Simulation summary

With PBEsol, we obtain for trigonal In$_{5}$GaAs$_{3}$Bi$_{3}$ [P3m1] a volume of 32 Å³/atom.
Calculations on cubic Zr$_{3}$AlC (zirconium aluminum carbide) [Pm$\bar{3}$m] with N12 yield a formation energy of -0.6 eV/atom.
With PET-OMAD-S (machine-learned potential), we obtain for rhombohedral LaScPS [R3m] a shear modulus (Hill average) of 45.12 GPa, a Young's modulus (Hill average) of 115.9 GPa, an elastic constant C11 of 140.9 GPa, an elastic constant C12 of 57.26 GPa, an elastic constant C13 of 66.84 GPa and an elastic constant C33 of 143.0 GPa.
With r2SCAN, we obtain for orthorhombic NbZrTa$_{2}$N$_{4}$ (niobium zirconium tantalum nitride) [Pmm2] an electron-phonon coupling constant λ of 0.417 and an electrons' mean free path at 300 K of 5.356 nm.
Calculations on hexagonal intermetallic Ti$_{4}$GaPb [P$\bar{6}$m2] with HSE06 yield a volume of 17 Å³/atom.
With HISS, we obtain for orthorhombic intermetallic TiAlMoNi [Cmm2] (remark: doubtful: the cell and its end members may not have kept one structure) an energy of mixing from Ti2MoNi and Al2MoNi in the P4/mmm structure of 11.74 meV/atom.
With HSE06, we obtain for CrB-type NiB (-4.5% uniaxial deformation along [010]) a lowest optical phonon at the zone centre (negative if imaginary) of 217.1 cm⁻¹.
With MACE-MPA-0 (machine-learned potential), we obtain for orthorhombic intermetallic NbIrAgPt [Pmmm] a shear modulus (Hill average) of 85.75 GPa, a Young's modulus (Hill average) of 228.3 GPa, a Poisson's ratio (Hill average) of 0.331, a longitudinal speed of sound in a polycrystal of 4.711 km/s, a transverse speed of sound in a polycrystal of 2.367 km/s and an elastic Debye temperature of 314.0 K.
Calculations on TiHfS4 [P-6m2] with r²SCAN+rVV10 (remark: doubtful: it includes the strain energy of another functional's geometry) yield a formation energy of -1.5 eV/atom.
Calculations on monoclinic AuBi$_{3}$O$_{6}$ (gold bismuth oxide) [P2/m] with PBEsol (remark: doubtful) yield a static dielectric constant of 33.
With PET-MAD-S 1.6 (machine-learned potential), we obtain for orthorhombic HfZrO$_{4}$ (hafnium zirconium oxide) [Cmmm] an energy relative to the P-4m2 structure of 17.95 meV/atom.
Calculations on tetragonal AgNi$_{2}$VS$_{4}$ (silver nickel vanadium sulfide) [P$\bar{4}$2m] (+2.4% uniaxial deformation along [110]) with PBEsol yield a magnetic moment of 0.2 μB/atom.
With LDA, we obtain for tetragonal LiK$_{2}$AgO$_{2}$ (lithium potassium silver oxide) [I4/mmm] (remark: doubtful: it includes the strain energy of another functional's geometry) a formation energy of -1.2 eV/atom.
With r2SCAN, we obtain for rhombohedral BaTiO$_{3}$ [R3m] (remark: doubtful: two programs disagree under PBEsol) a static dielectric constant of 38. Experiment gives BaTiO3 (R3m) a static permittivity of 500 (trigonal perovskite, 173 to 203 K, approximate, below 100 MHz).
Calculations on rhombohedral V$_{2}$AlC (vanadium aluminum carbide) [R$\bar{3}$m] with r2SCAN yield a density of 4.843 g/cm³, a mean distance to the nearest neighbour of 2.198 Å, a lattice constant a of 2.894 Å, a lattice constant c of 19.98 Å and a mean distance from the V site to its 3 nearest neighbours of 2.002 Å. As measured, V2AlC (P63/mmc) has a density of 4.81 g/cm³ (polycrystal).
Calculations on hexagonal H$_{4}$NF (at p = 6 GPa) with TPSSh yield a calculated smallest direct gap of 7.940 eV.